First-principles data

Na2TlPO4 [I-42m], (100) surface, 14.1 Å film by DFT-r2SCAN -> surface energy 0.58 J/m²
TiCu2 (010) [#63], t_film = 6.8 Å by SCAN+rVV10 -> work function 4.56 eV
Ti2NbAl3 [#164] by DFT-r2SCAN -> density of states within about 0.2 eV of the Fermi level 0.576 states/eV per atom
RuCuAl4 [#139] by DFT-r2SCAN -> lattice constant a 6.029 Å, lattice constant c 5.413 Å
Zr3PtPd2Zn3 [P-62m] by PET-OMat-S (machine-learned potential) -> energy of formation -0.65 eV per atom
GaB4P5 [#160] by GFN1-xTB (tight binding) -> density of states within about 0.4 eV of the Fermi level 0.018 states/eV per atom
Ca6Ag5PdAl9 [#2], pair arrangement: intermediate by DFT-HSE06 (remark: doubtful: it includes the strain energy of another functional's geometry) -> interaction energy of the pair (negative for attraction) -0.120 eV
HfZr2MoC4 [#160], neutral hafnium-on-zirconium antisite (Hf_Zr) (site 1 of 2), periodic cell with 32 atoms by DFT-r2SCAN (remark: doubtful: the cell's symmetry or starting geometry may have kept it from a lower structure) -> largest shift of a host atom 0.015 Å
O3-LiMoO2 (10-10), t_film = 4.8 Å by DFT-r2SCAN -> surface energy 1.54 J/m²
B2NP [#115] by DFT-r2SCAN -> hole mass (harmonic mean over directions) 0.308 m_e
Sn2SSeTe2 [C2/m], neutral S-on-Sn antisite (next to 2 Se and 4 Te), 36-atom cell, from the pure elements by DFT-HSE06 (remark: doubtful: it includes the strain energy of another functional's geometry) -> defect formation energy 2.14 eV
Ir4Co, (0001) film, about 11 Å thick ({111} on the underlying cubic axes), with Ru for the outermost Ir by DFT-HSE06 (remark: doubtful) -> work function 5.20 eV